1. ordered ScW0.5Mo0.5 (#99): SCAN (remark: doubtful: it includes the strain energy of another functional's geometry) formation enthalpy 0.05 eV/atom
2. TiSiO4 (#216): SevenNet-l3i5 (machine-learned potential) formation enthalpy -2.90 eV/atom
3. IrFe6V (#123): r2SCAN meta-GGA (remark: doubtful) formation enthalpy -0.14 eV/atom
4. PtHfO4 (#65), started as Cmmm: SevenNet-0+D3(BJ) (machine-learned potential) formation enthalpy -2.01 eV/atom